Calculated properties

We ran r²SCAN on FeMn₂Nb₃ (P4/mmm, tetragonal) and found that its bulk modulus K is 213 GPa. When Ga3BN2P2 (P3m1) is calculated with MACE-MPA-0 (machine-learned potential), the bulk modulus K is 80 GPa. When AlAsSeSi (P3m1, trigonal) is calculated with rev-vdW-DF2, the bulk modulus K is 31 GPa. When Ca3Mg2Cu2P4 (P-3m1) is calculated with HSE, the bulk modulus K is 68 GPa. We ran GGA-PBEsol on Ta3Pt (Pm-3n) and found that its bulk modulus K is 244 GPa. We ran PET-OMat-S (machine-learned potential) on LuOPZn (R3̄m, rhombohedral) and found that its bulk modulus K is 106 GPa. We ran PET-MAD-S 1.6 (machine-learned potential) on BaCa2I2Br4 (C2) and found that its bulk modulus K is 21 GPa. When ordered Ti₂Ga₀.₅Al₀.₅N (P6̄m2, hexagonal) is calculated with GGA-PBEsol, the bulk modulus K is 169 GPa. When Al₂B₆Mg (R3̄m, rhombohedral) is calculated with GGA-PBEsol, the bulk modulus K is 182 GPa. When SrMgTl2Cl6 (R-3) is calculated with MACE-MPA-0 (machine-learned potential), the bulk modulus K is 22 GPa. We ran GGA-PBEsol on SnTa (P2₁3, cubic) and found that its bulk modulus K is 158 GPa. In experiments on YZn (Pm-3m), the bulk modulus is 62 GPa. When B2 YZn is calculated with rev-vdW-DF2, the bulk modulus K is 63 GPa.